First-principles data

compound, symmetry, system, theory, "d_min(S–O), q = +4 [angstrom]", off-center displacement of S (charge state +4) [angstrom], "d_min(S–O), q = +2 [angstrom]", off-center displacement of S (charge state +2) [angstrom], "d_min(S–Al), q = 0 [angstrom]", off-center displacement of S (charge state 0) [angstrom]
magnesium aluminate spinel, Fd3̄m, S atom occupying an O lattice site (S_O), HSE06, 1.64, 1.67, 1.74, 0.64, 2.23, 0.35